First-principles data

compound  system  theory  remark  initial-state O 1s core-level binding energy shift relative to the O average in the defect-free film [eV]  initial-state O 1s core-level binding energy shift relative to the same atom in the defect-free structure [eV]
amorphous InGaZnO4 (cooled at 3 K/ps)  O atom (bonded to 2 In, 1 Ga and 1 Zn; 2.81 Å from the defect) at interstitial H (charge -1; as H on metal; nearest metals In at 1.9 Å, In at 2.0 Å, Ga at 2.7 Å, Ga at 2.8 Å and Zn at 3.0 Å)  r2SCAN  not checked against measurements; a learned potential made the glass; usually not the lowest form at this charge; without the cell's charged background, about 0.2 eV higher per unit of positive charge; with the core hole its sign may differ  0.03  -0.02